When B2N3Sc in P63/mcm, hexagonal is calculated with r2SCAN+rVV10, the calculated Eg (direct) is 1.502 eV.

We ran EAM (force field) on L12 Cu3Ag in Pm-3m and found that its polycrystalline shear modulus in the Voigt-Reuss-Hill approximation is 48.95 GPa, its Hill-averaged Young's modulus is 132.1 GPa, its elastic constant C11 is 180.0 GPa, its elastic constant C12 is 128.5 GPa, its elastic constant C44 is 75.16 GPa and its Poisson's ratio νH in the Hill approximation is 0.349.

When BaCaO6Ti2 in P4/mmm, tetragonal (+4.5% shear deformation between [110] and [001]) is calculated with DFT-PBEsol, the hole effective mass mh* harmonically averaged over directions is 1.152 m₀, the strain energy is 7.116 meV/atom and the shearing stress (τ) is 4.305 GPa.

When HgS in Cmcm, orthorhombic is calculated with DFT-PBEsol, the calculated bandgap is 0.00 eV. Experiment gives HgS (α (trigonal)) a band gap of 2.0 eV.

When AlB3N3Sb in Pmm2, orthorhombic is calculated with r2SCAN+D3(BJ) (remark: doubtful), the near-Fermi-level density of states (DOS, window half-width ≈ 0.2 eV) is 0.097 states/eV per atom.

When Cs2N2O3S3 in Pm is calculated with revPBE (remark: doubtful), the CBM effective mass is 1.35 m₀.

When AuGaSc in P63mc, hexagonal (under biaxial strain of -0.8% in the (0001) plane) is calculated with DFT-PBE, the strain along the (0001) plane normal is 0.960 %.

We ran rev-vdW-DF2 on O2PbSn in P4mm, tetragonal (under biaxial strain of +2.4% in the (001) plane) and found that its minimum optical phonon frequency ω_min at the Γ point (imaginary modes negative) is 94.11 1/cm.

When a freestanding sheet of ordered GeS0.5Se0.5 is calculated with DFT (LDA), the conduction band minimum below the vacuum level is 3.55 eV.

We ran PET-OMat-S+D3(BJ) (machine-learned potential) on ordered Hf0.5Zr0.5Cl4 in P2, monoclinic and found that its minimum optical phonon frequency ω_min at the Γ point (imaginary modes negative) is 41.14 1/cm.

When ordered W0.25Mo0.75S2 in P-6m2, hexagonal is calculated with DFT-PBE, the CBM effective mass is 0.65 m₀.

We ran DFT (r2SCAN) on Al8In2P5Sb5 in Cm, monoclinic (ε_[010] = +4.5%, uniaxial) and found that its lattice constant a is 21.68 angstrom, its cell length b is 4.348 angstrom, its unit cell dimension c is 11.49 angstrom, its mass density is 3.845 g cm⁻³, its avg. NN distance rNN is 2.477 angstrom and its shortest center-to-vertex distance in the In coordination polyhedron is 2.568 angstrom.